[r2SCAN+rVV10] TiN(100), initially unterminated, after 11.2 N/nm² were exchanged for 2 O each, reaction N(surface) + O2(g) → 2 O(surface) + 1/2 N2(g), A = 0.71 nm² per surface cell (remark: not checked against measurements; a rebuilt layer, which a real surface needn't reach): mean reaction energy (from zero up to this coverage) = -6.33 eV